Calculated properties

| compound | symmetry | system | theory | cell volume per atom [Å³ per atom] |
|---|---|---|---|---|
| Y3Ta2N5O2 | I4/mmm | at 5 GPa | HSE06 | 12.9 |
| Ni5 Pd1 | #123 | ISPIN = 1 | r²SCAN | 11.2 |